- neutral complex [ReO3(C2HO4)(H2O)2] in water, distorted octahedral, singlet, ligand bound by 1 carboxyl O, protonated at carboxyl O; ligand, in any protonation state: oxalate: ωB97M-V/SMD//B3LYP-D4 with no outer waters HOMO energy level (E_HOMO) -10.739 eV, LUMO energy (may be a diffuse state) -0.770 eV, implicit-solvent free energy of solvation -138.2 kJ/mol, total dipole moment 11.05 D